Crystal  Space group  System  Functional  Remark  Result  experimental value
SnHfNb2S8  P2/m  neutral point defect Vac_{Nb} (site 1 of 2), 24-atom simulation cell, with respect to the elemental phases  MS-B86bl  doubtful: it includes the strain energy of another functional's geometry  energy of formation 4.22 eV  -
bismoclite (BiOCl)  -  neutral point defect Vac_{O}, 24-atom host supercell  PBEsol+D3  -  calculated largest energy gap near the Fermi level 1.649 eV; calculated energy gap between occupied and unoccupied states 1.649 eV  undoped BiOCl (P4/nmm): band gap = 3.44 eV
InGa5Te4S2  Cm  -  HSE06+D3(BJ)  -  heat of formation -0.48 eV/atom  -
BaO8Cl2  Fddd  P substituting for O (2-fold site), 1 in 32  r2SCAN+D4  -  M_tot per cell 1 μB; largest atomic spin magnetic moment 0.366 μB  -
K2MnI2Cl4  I4/mmm  -  N12  doubtful: the cell and its end members may not have kept one structure  mixing enthalpy with respect to Fm-3m K2MnCl6 and Fm-3m K2MnI6 12.44 meV per atom  -
Ti4MoC4N  R-3m  -  PBEsol+DMFT  -  largest long-lived d-shell local moment in the paramagnetic state 0.081 μB; highest instantaneous on-site magnetic moment of the d electrons 1.726 μB  -
NiC4N6  P4_2/mnm  -  DFT (r2SCAN)  -  cell parameter a 6.658 Å; unit-cell edge length c 7.285 Å  -
Cd2Al7GeAs8S2  R3m  middle pair  DFT (r2SCAN)  doubtful: a label or description may not fit the structure that was computed  pair interaction energy E_int (negative values indicate attraction) 0.015 eV  -
YHOSe  P2_1/m  (100) facet, 10.3 Å thick film  DFT (r2SCAN)  -  conduction band minimum below the vacuum level 2.80 eV  -
GaVO4  C2/m  (001) surface, 12.4 Å film  HISS  -  calculated smallest direct gap 4.337 eV  -
ErGa  Cmcm  (100) facet, 4.3 Å thick film  DFT (PBEsol)  -  total magnetic moment per atom 1.18 Bohr magnetons per atom  -
Na3SbCo2O6  C2/m  (010) surface, 4.5 Å film  hybrid DFT (HSE06)  doubtful: the result may owe much to the strain of another method's geometry  IP 5.03 eV  -
Y2H2BrI3  P3m1  neutral Li interstitial, 32-atom cell, from the pure elements  rev-vdW-DF2  -  energy of formation 0.41 eV  -
RhSn4  I4_1/acd  -  r2SCAN+D3(BJ)-ATM  doubtful  electronic DOS in a window of about ±0.4 eV centered on the Fermi energy 0.346 states/eV per atom  -
NaLiV2Se3S  C2/m  -  DFT (r2SCAN)  -  volume per atom 17.3 Å^3/atom  -
TiP2S6  R3  2D sheet, 2-layer-thick film  HSEsol  -  calculated smallest direct gap 2.302 eV  -
InSiTe3  -  point defect Al_{Si} in a sheet, 1/6 substitution  DFT (r2SCAN)  -  work function Φ 5.62 eV  -
Zr5Te6  P-3m1  point defect Mg_{Zr} (site 1 of 4), 1/15 substitution  DFT (LDA)  -  electronic DOS in a window of about ±0.4 eV centered on the Fermi energy 0.715 states/eV per atom  -
In17BiAs18  R3m  -  TM  doubtful  largest atomic spin magnetic moment 0.025 μB  -
Pd2Cu13  P-1  -  BEEF-vdW  -  electronic DOS in a window of about ±0.4 eV centered on the Fermi energy 0.305 states/eV per atom  -
LaRuZn  P-62m  (10-10) facet, 18.0 Å thick film  PET-MAD-S 1.6 (machine-learned potential)  -  E_surf 1.12 J m⁻²  -
Zr2N2Te  P6_3/mmc  point defect Bi_{Te}, 1/6 substitution  PET-MAD-S 1.6 (machine-learned potential)  -  ΔE_sub 1.83 eV  -
Sr2Ag2Zn  C2/m  -  hybrid DFT (HSE06)  -  Debye temperature derived from elastic moduli 180.1 K  -
Mg2HfSnO6  R3  neutral Mg vacancy (site 2 of 2), 40-atom cell, from the pure elements  DFT (PBEsol)  -  energy of formation 8.72 eV  -
Cd5ZnS4Se2  Pmm2  neutral Zn-on-Cd antisite (next to 3 S and 1 Se), 24-atom cell, from the pure elements  DFT (LDA)  doubtful: it includes the strain energy of another functional's geometry  energy of formation -0.05 eV  -
HfTe5  Cm  2D sheet, 1 monolayer  r2SCAN+rVV10  -  IP 4.93 eV  -
Ca3Cu4Ga4  I-42m  -  DFT (r2SCAN)  -  cell parameter a 7.491 Å; unit-cell edge length c 7.441 Å  -
Ti2Sn3S6Se4  P-1  -  HSE06+D3(BJ)  -  electronic DOS in a window of about ±0.4 eV centered on the Fermi energy 0.052 states/eV per atom  -
cuprite (Cu2O)  -  point defect Ga_{Cu}, 1/16 substitution  hybrid DFT (HSE06)  -  calculated largest energy gap near the Fermi level 1.348 eV; calculated energy gap between occupied and unoccupied states 1.348 eV  undoped Cu2O (Pn-3m): band gap = 2.1 eV (298 K)
NbTi2C3  P-3m1  neutral point defect Vac_{Ti}, 24-atom simulation cell, with respect to the elemental phases  DFT (r2SCAN)  -  energy of formation 8.03 eV  -
Sc3RhGa3Si2  P-62m  (10-10) surface, 22.6 Å film  DFT (r2SCAN)  -  calculated E_gap 0.00 eV  -
Mg6AgAl  I4/mmm  (100) facet, 6.7 Å thick film  DFT (PBEsol)  -  electronic DOS in a window of about ±0.2 eV centered on the Fermi energy 0.466 states/eV per atom  -